Crystal & Space group & System & Theory & Remark & Result \\
\hline
ordered Mg$_{0.4}$Cd$_{0.6}$Te & Cm, no. 8 & neutral vacant Te site (site 2 of 5), 30-atom supercell, elemental reference states & HSE06 & doubtful: it includes the strain energy of another functional's geometry & formation energy E$_f$ 3.52 eV \\
HfTiInN & P$\bar{3}$m1, no. 164 & neutral Hf on the Ti site, 32-atom supercell, elemental reference states & PET-MAD-S 1.6 (machine-learned potential) & - & formation energy E$_f$ 0.14 eV \\
ZrAu2Al2 & P4/nmm & (100) surface, 8.1 Å film & r2SCAN+SOC & - & calculated band gap E$_g$ 0.00 eV \\
Ag$_2$Ga$_2$Se$_3$Po & C2, no. 5 & - & HSE06 & - & calculated max. energy gap near E$_F$ 0.959 eV; calculated gap between the highest occupied and lowest unoccupied levels 0.959 eV \\
ordered In$_{0.6}$Ga$_{0.4}$P & I$\bar{4}$m2, no. 119 & - & HSE06 & - & mean atomic volume 23.4 Å³ per atom \\
Ca$_2$VO$_3$ & Immm, no. 71 & neutral vacant vanadium site, supercell size: 36 atoms & HSE06 & doubtful & calculated max. energy gap near E$_F$ 1.227 eV \\
Sc$_2$S$_3$ & Fddd, no. 70 & (001) facet, 16.4 Å thick & LDA & doubtful: it includes the strain energy of another functional's geometry & specific surface energy 0.69 J/m^2 \\
ScAlO3 perovskite & Pnma & Rh substituting for Sc, 1 in 8 & PBEsol & - & substitutional energy 8.41 eV \\